Computed values

Ga2 Ge1 O8 Sc2 [C2/m, no. 12], neutral O vacancy (V(O)) (next to 2 Ga and 1 Ge), 26-atom cell, chemical potentials of the pure elements by r2SCAN -> defect formation enthalpy ΔH_f 5.60 eV
Ca3InGa [Cmcm], (001) surface, 10.5 Å film by r2SCAN -> surface energy σ 0.65 J/m2
Ti2RuNi2Al5 [P4/mmm] by PBEsol -> DOS within ~0.4 eV of E_F 0.625 states/eV per atom
(101) Ba3 In2 O4 S2 surface [I4/mmm, no. 139], 12.7 Å slab by HISS -> theoretical energy gap 1.95 eV
O3 V1 Y1 [Pnma, no. 62], O-site H (H(O)) (4-fold site), substitution level 1/24 by HSE06 -> theoretical highest occupied to lowest unoccupied eigenvalue gap 0.503 eV, total spin magnetic moment of the cell 17 μ_B, maximum local spin moment 1.895 μ_B
(010) Fe1 Ge1 Mn1 surface [Pmmn, no. 59], 5.7 Å slab by r2SCAN -> surface energy σ 1.70 J/m2
(112̄0) Be1 Na1 Sb1 surface [P6₃/mmc, no. 194], 4.1 Å slab by r2SCAN -> surface energy σ 0.67 J/m2
Au1 Ga1 Zn4 [P4/mmm, no. 123] by PBEsol (remark: without LO-TO splitting) -> ω_max(Γ) 204 cm^-1
Ba1 O8 Sn2 Sr3 [Amm2, no. 38] by PBEsol (remark: doubtful: the cell and its end members may not have kept one structure) -> mixing energy relative to Ba₂SnO₄ and Sr₂SnO₄ in the I4/mmm structure 7.018 meV atom⁻¹
Be2 Hf1 [P6/mmm, no. 191] by r2SCAN+SOC -> DOS within ~0.2 eV of E_F 0.490 states/eV per atom, average v_F 5.483 10⁵ m/s
(100) Mn1 Rb1 Se2 surface [I4̄m2, no. 119], 3.9 Å slab by PBEsol -> surface energy σ 0.41 J/m2
selenium monosulfide (SeS) [P2₁2₁2₁, no. 19], S-site As (As(S)) (site 2 of 2), substitution level 1/16 by vdW-DF-C09 (remark: doubtful: it includes the strain energy of another functional's geometry) -> energy of substitution 0.62 eV